Computed values

Crystal, System, Functional, Remark, Co-adsorption energy of both molecules before reaction (negative if bound) [eV], Reaction energy (from the separated reactants to the separated products) [eV], "Reaction energy (from the separated reactants to the adsorbed products, before desorption) [eV]", Desorption energy of the gaseous product [eV]
amorphous SiO2 surface with an OH density of 4.1 nm⁻², "etch step (*O)2SiF2 + HF(g) + NH3(g) → (*O)SiF3 + *OH + NH3(g) (HF breaking the Si-O back bond, with NH3 as the proton's relay; once the site has reacted with 1 HF), initial Si site coordination: 2 F at 1.57/1.58 Å + 2 O at 1.59/1.61 Å, A_cell = 1.45 nm²", HSE06-D3(BJ)//r2SCAN+rVV10, "not checked against measurements; one patch of a glass that a learned potential made; one site of one small amorphous model; the surface is metastable, as it has a lower form", -1.74, -0.55, -1.16, 0.60